Calculated properties

Formula  Symmetry  System  Functional  Remark  Result  experimental value
LaAuAgGe2  I-4m2  (100) surface, 8.7 Å film  DFT-PBEsol  -  work function φ 3.83 eV  -
NiAs-type NbS  P63/mmc  (11-20) surface, 9.8 Å film  hybrid DFT (HSE06)  -  calculated energy gap 0.00 eV  -
rhombohedral MgHfAs2  R-3m  (11-20) facet, d_slab = 11.4 Å  MS1  -  work function φ 4.31 eV  -
η-AuSn4  Ccce  (010) facet, d_slab = 17.6 Å  hybrid DFT (HSE06)  -  calculated energy gap 0.00 eV  -
tetragonal Co4ZnGa3  P4/mmm  (110) facet, d_slab = 8.0 Å  hybrid DFT (HSE06)  doubtful: it includes the strain energy of another functional's geometry  surface formation energy 0.43 J m-2  -
cubic Rb2LiInF6  Fm-3m  -  DFT (r2SCAN)  -  a 8.382 angstrom  -
tetragonal RhNi3Al4  P4/mmm  point defect Cu_Ni (site 1 of 2), 1/12 substitution  optB88-vdW  doubtful: it includes the strain energy of another functional's geometry  substitution energy 0.91 eV  -
rhombohedral WCo  R-3m  (11-20) facet, d_slab = 4.0 Å  hybrid DFT (HSE06)  -  calculated energy gap 0.00 eV  -
tetragonal ScCu4ZnAl2  P4/mmm  point defect Cu_Sc⁰, 32-atom simulation cell, with respect to the elemental phases  DFT (r2SCAN)  -  formation energy E_f 1.34 eV  -
tetragonal Ti4CrGe3  I4/mcm  -  PET-OMat-S (machine-learned potential)  -  lowest q = 0 optical phonon frequency ν_opt (minus sign if imaginary) 109.0 cm⁻¹  -
orthorhombic KNa2P  Pmmn  (010) facet, d_slab = 6.4 Å  HSE12  -  calculated min. direct gap 1.102 eV  -
TiRh8  -  (110) thin film, roughly 11 Å in thickness, a {100} face of the cubic parent, outermost rhodium substituted with platinum  DFT (r2SCAN)  -  work function φ 5.24 eV  -
hexagonal CsBr  P63/mmc  (11-20) facet, d_slab = 12.4 Å  DFT-PBEsol  -  VBM depth below vacuum 5.07 eV  CsBr (Pm-3m): ionisation energy 7.29 eV (photoelectric threshold)
orthorhombic CaBiO2I  Cmcm  (110) facet, d_slab = 20.9 Å  HSE12  -  VBM depth below vacuum 6.22 eV  -
Fe5Ag4Ni  Pmmm  -  PET-OMat-S (machine-learned potential)  -  formation energy 0.35 eV per atom  -
hexagonal Au3Ag3Al2  P-62m  (10-10) facet, d_slab = 6.3 Å  MS-PBEl  doubtful  work function φ 4.51 eV  -